First-principles data

According to M06-SX, ordered Hf₀.₂₅Zr₀.₇₅O₂ (space group I4̄2m, #121) has a volume of 11.3 Å³ per atom. At the r2SCAN meta-GGA level, a (101̄0) slab of YNb₂B₆ (space group P6/mmm, #191) (slab thickness = 18.8 Å) shows a density of states within about 0.2 eV of the Fermi level of 0.234 states/eV per atom. At the r2SCAN meta-GGA level, substitutional phosphorus on the tellurium site (PTe) in AgCd₂AlTe₄ (space group I4̄2m, #121) (1 in every 16 substituted) shows a substitution energy of 1.44 eV. According to r2SCANh, ScAl₂In₃N₆ (space group P31m, #157) (remark: doubtful: it includes the strain energy of another functional's geometry) has an energy of mixing from AlInN2 and ScInN2 in the P3m1 structure of -13.52 meV/atom. According to r2SCAN+D3(BJ)-ATM, the (100) surface of Pd8SnAs2 (space group P-1) (4.5 Å film) has a density of states within about 0.2 eV of the Fermi level of 0.365 states/eV per atom. According to MEAM (force field), Ti5Co (space group P63/mmc) (remark: doubtful: it relaxed to a cell whose proportions differ from the given one's by over 8%) has a volume of 16.1 Å³ per atom. According to r2SCAN meta-GGA, KZnSb (space group P-6m2) has a calculated widest gap near the Fermi level of 0.874 eV and a calculated gap between filled and empty levels of 0.874 eV. At the r2SCAN meta-GGA level, AgZnIn (space group P3m1, #156) shows a density of states within about 0.4 eV of the Fermi level of 0.300 states/eV per atom.